First-principles data

With r2SCAN+rVV10, we obtain for rhombohedral LaKTeS (space group R3m, #160) an effective mass of electrons of 0.68 m0.